Calculated properties

Compound; Space group; Case; Functional; Remark; Work function [eV]
Pt2Cu; -; thin (001)-oriented layer, approximately 11 Å thick; DFT-LDA; -; 6.08
Ba2Cu3BiO6; P4/mmm; (101) facet, 3.7 Å thick film; GGA-PBEsol; -; 3.98
RhCo8; I4/mmm; (100) facet, 14.9 Å thick film; r²SCAN; -; 4.42
VMoFe2; P4/mmm; (110) facet, 3.9 Å thick film; SCAN+rVV10; doubtful; 4.32
Cu4Si; I4/m; (110) facet, 7.9 Å thick film; r²SCAN; -; 3.97
Hf3Rh2NiGa3; P-62m; (10-10) surface, 18.4 Å film; GGA-PBEsol; -; 4.11
PtNiAl2; Fm-3m; (110) surface, 10.5 Å film; r²SCAN; -; 4.84
Ti3InN; C2/m; (100) surface, 13.3 Å film; HSE; -; 3.88
MgHf2C; R-3m; (11-20) surface, 9.8 Å film; TM; -; 3.41
Y2HfN3; P-3m1; (10-10) facet, 8.6 Å thick film; HSE; -; 3.56
In2Ga6Se7S; -; Br on the Se site (BrSe) (site 1 of 7) in a sheet, 1/14 substitution; HSE; doubtful: this method may have relaxed the cell to another structure than the given one; 4.32
Ti2Ge; P4/nmm; (101) facet, 9.7 Å thick film; HSEsol; -; 3.04
Sc5AsTe5; C2/m; (100) surface, 6.0 Å film; GGA-PBEsol; -; 4.02
Y2IrGe; P21/m; (010) facet, 8.2 Å thick film; optPBE-vdW; -; 3.75
δ′-dititanium nitride; -; (101) facet, 3.7 Å thick film; DFT-LDA; -; 2.81
LaMnFeSi2; I-4m2; (100) facet, 5.9 Å thick film; GGA-PBEsol; -; 3.66